Computed values

Within r²SCAN, the Y-Zn-In compound Y2Zn16In in R3m, no. 160 is found to have a net magnetization of 0.0 μB/atom. the Gd-Al compound GdAl4 in Imma, no. 74 was studied in r²SCAN, where its net magnetization equals 0.0 μB/atom. Within r²SCAN, olivine-type Mg2SiS4 is found to have a net magnetization of 0.0 μB/atom. niobium tungsten molybdenum boride (NbW2MoB4) in Amm2, no. 38 was studied in r²SCAN, where its net magnetization equals 0.0 μB/atom. Within r²SCAN, titanium ruthenium oxide (TiRuO4) in Cmmm, no. 65 is found to have a net magnetization of 0.0 μB/atom. Within r²SCAN, Ce2O2Te in I4/mmm is found to have a net magnetization of 0.4 μB/atom. Within r²SCAN+rVV10, Sn2Sb2Se5 in P-3m1, no. 164 is found to have a net magnetization of 0.0 μB/atom. LiGe3SbTe5 in R3m was studied in HSE06, where its net magnetization equals 0.0 μB/atom. Within r²SCAN+rVV10, the Zr-Au compound Zr2Au3 in P4/nmm, no. 129 (remark: the magnetic order is undecided) is found to have a net magnetization of 0.0 μB/atom. Within r²SCAN, the La-Mg-Ga compound La3Mg7Ga4 in C2/m, no. 12 is found to have a net magnetization of 0.0 μB/atom. Within r²SCAN+rVV10, In8Te3Se16S in I4/m is found to have a net magnetization of 0.0 μB/atom. BaCu3Se3 in Pm-3n was studied in r²SCAN+rVV10, where its net magnetization equals 0.0 μB/atom. Dy2AuZn16 in R3m was studied in r²SCAN (remark: 4f moments left out), where its net magnetization equals 0.0 μB/atom. Within PBEsol, titanium molybdenum aluminum carbide (TiMo2AlC2) in P6_3/mmc, no. 194 is found to have a net magnetization of 0.0 μB/atom. α-GeSe in Pnma was studied in vdW-DF-cx, where its net magnetization equals 0.0 μB/atom. Within r²SCAN, the Ti-Nb-Bi compound Ti4NbBi4 in I4/m, no. 87 (remark: the magnetic order is undecided) is found to have a net magnetization of 0.2 μB/atom.